We ran DFT (PBE) on LaIn3 (Pm-3m, #221) and found that its cell volume per atom is 27.5 Å3/atom.
When GaScN2 (R3m) is calculated with CHGNet 0.3.0 (machine-learned potential), the lowest optical-branch frequency at the BZ center (negative for an imaginary mode) is 100.2 cm⁻¹.
When NbMo2 (I4/mmm) is calculated with DFT-LDA, the cell volume per atom is 15.8 Å3/atom.
When WMoC (P3m1, #156) is calculated with DFT (PBEsol), the electrical resistivity at 300 K is 11.9 μΩ cm.